NaBC in P6$_3$/mmc, biaxially strained by +3% in the (0001) plane, cell otherwise fixed | r2SCAN+D3(BJ)-ATM | static ε$_r$: 11
Ti$_6$Zn$_2$As in P$\bar{6}$2m | OFR2 | enthalpy of formation: -0.4 eV per atom
Na$_2$HgSe$_2$ in I4/mmm, biaxially strained by +1.6% in the (001) plane, cell otherwise fixed | DFT-HSE06 | computed energy band gap: 2.0 eV
V$_6$PdSi in Pm$\bar{3}$ | DFT-r2SCAN | density of states within about 0.2 eV of the Fermi energy: 1.598 states/eV per atom | arithmetic mean of the Voigt and Reuss shear moduli: 82.25 GPa | Young's modulus E in the Hill approximation: 218.2 GPa | elastic stiffness constant C$_{11}$: 350.1 GPa | elastic stiffness constant C$_{12}$: 139.9 GPa | elastic stiffness constant C$_{44}$: 69.77 GPa
YFe$_2$Ga$_2$C in P4/mmm, biaxially strained by +3% in the (001) plane, cell otherwise fixed | PET-OMat-S (machine-learned potential) | ΔE vs. the undeformed cell: 25.95 meV per atom | mean in-plane normal stress in the tension-positive convention: 8.975 GPa
CaAg2SiSTe3 in Cm | DFT-PBEsol | CBM effective mass: 0.18 m_e
CdMoN2 in P63mc, on the lattice of ZnMoN2 | DFT-r2SCAN | density of states within about 0.2 eV of the Fermi energy: 0.051 states/eV per atom
Cd$_4$HgZnSe$_6$ in P3m1 | MACE-MPA-0 (machine-learned potential) | elastic stiffness constant C$_{44}$: 11.84 GPa | Poisson's ratio (Voigt–Reuss–Hill average): 0.348 | speed of sound (longitudinal, polycrystalline): 3.259 km s⁻¹ | polycrystalline transverse sound velocity: 1.573 km s⁻¹ | Debye temperature from elastic constants: 170.8 K